Calculated properties

| crystal | symmetry | theory | remark | ω_max(Γ) [1/cm] |
|---|---|---|---|---|
| MgZrCo₂ | Fm3̄m | DFT (PBEsol) | without LO-TO splitting | 324 |